Simulation summary

Within hybrid DFT (HSE06), Cl(O) in monoclinic zirconia (charge +2, spin 1/2, on the O site with 3 Zr at a mean 2.09 Å, about C1 symmetry, nucleus: Zr with 6 O at 2.02 to 2.33 Å and 1 Cl at 2.45 Å, 2.33 Å from the atom with the most spin) (remark: this charge is never the stable one; the isotropic part is numerically unsure by about 3 MHz; the isotropic part lacks core polarization) is found to have an A(⁹¹Zr) principal value (smallest in magnitude) of 4.91 MHz, an intermediate-magnitude principal value of the ⁹¹Zr hyperfine tensor of 6.75 MHz and a ⁹¹Zr principal hyperfine coupling constant of largest magnitude of 8.10 MHz.